Simulation summary

r²SCAN+rVV10 predicts that the 180° DW on (11-20) in wurtzite-type Al0.833Mg0.083Hf0.083N (armchair inversion domain boundary, single random configuration of 240 sites) has a mean bond length d_av of Al away from the domain wall of 1.900 Å, a mean bond length d_av of Mg away from the domain wall of 2.043 Å, a mean bond length d_av of Hf away from the domain wall of 2.034 Å, a mean Al bond length at the domain wall of 1.895 Å, a mean Mg bond length at the domain wall of 2.035 Å and a mean Hf bond length at the domain wall of 2.033 Å.